Simulation summary

compound & case & functional & remark & activation barrier relative to the adsorbed reactant [eV] \\
\hline
reaction Al(Me-amd)(CH3)* → Al(Me-amd)* + CH3* on Ru(10-15) & Me-amd: N,N'-dimethylacetamidinate & r2SCAN+rVV10//rev-vdW-DF2 & the same calculation in rev-vdW-DF2 missed its lab check & 0.00 \\
elementary step CH$_2$C(O)CHC* + * → CHC(O)CHC* + H* on Mo(110) & - & RPBE//rev-vdW-DF2 & - & 0.89 \\